According to r²SCAN, rhombohedral ordered Ga0.75Al0.25As in R3m has a m_e* of 0.07 m_e.